DFT results

Calculations on a free pair of neutral yttrium and zirconium atoms (lowest electronic state found, relative to the separated-atom limit) with scalar-relativistic ωB97M-V (remark: not checked against measurements) yield a potential energy of interaction with the atoms 2.2 Å apart of -0.691 eV and a potential energy of interaction with the atoms 2.4 Å apart of -0.920 eV.